Computed values

| Compound | Case | Method | Remark | Transition level above valence band of amorphous In2O3 (+2/+1) [eV] | Transition level above valence band of amorphous In2O3 (+2/0) [eV] |
|---|---|---|---|---|---|
| V_O with 2 N substituting for 2 adjacent O, near the amorphous HfO2/amorphous In2O3 interface | depth in a-In2O3 = 0.6 Å, relative to interface 1 | HSE06 | one site in one model; one charge is only metastable; the glass itself may hold the carrier; includes a wider rearrangement of the stack; an unsure charge correction; this method missed its lab check | 2.71 | 2.69 |